Computed values

Q: What does DFT (r2SCAN) give for Sc2Te (scandium telluride) [#186]?
A: The formation energy is -0.70 eV/atom.

Task: estimate the vdW-DF2 result for LaAu2Pt3 intermetallic [#65].
Answer: calculated band gap 0.00 eV

Task: estimate the DFT-PBEsol result for Cd4HgS4Te [#44].
Answer: volume 26.5 Å³/atom

Task: estimate the DFT (LDA) result for Cu4Co4Pt2MnNi [I4/mmm].
Answer: density of states within about 0.4 eV of the Fermi level 1.045 states/eV per atom, spin polarisation near the Fermi level -56.53 % and largest spin moment on one atom 3.410 μB

Q: What does DFT-PBEsol give for K2CdSiTe4 [#121] (strained +2.4% in shear between [110] and [001]) (remark: without LO-TO splitting)?
A: The highest zone-center phonon frequency is 335 cm-1.

Task: estimate the MACE-MPA-0 (machine-learned potential) result for SrH2GeO2BrCl [Cm] (remark: without LO-TO splitting).
Answer: highest zone-center phonon frequency 3569 cm-1

Q: What does vdW-DF2 give for InGeTe2 [#166]?
A: The volume is 33.5 Å³/atom.

Q: What does DFT-PBEsol give for Ba2NI [R-3m] (remark: doubtful)?
A: The mean electronic relative permittivity is 6.208 and the long-wavelength refractive index (mean over directions) is 2.492.

Task: estimate the DFT (r2SCAN) result for half-Heusler NbFeSb (-1% equibiaxial strain in (001)).
Answer: energy relative to the unstrained cell 4.485 meV/atom and mean in-plane stress, positive in tension -4.004 GPa

Task: estimate the MS0 result for MoGeAs [#129].
Answer: formation energy -0.07 eV/atom

Task: estimate the DFT (LDA) result for GeS2 [P42/nmc].
Answer: calculated band gap 0.90 eV
Measurements on GeS2 (amorphous, glass) find an optical gap of 3.2 eV (approximate).

Task: estimate the DFT (r2SCAN) result for Sn3Si7 (tin silicide) [#119] (+3% strain applied along the [110] axis) (remark: doubtful: the average over energy may be far from the value at the Fermi level itself, and can even change the other way).
Answer: density of states within about 0.2 eV of the Fermi level 0.122 states/eV per atom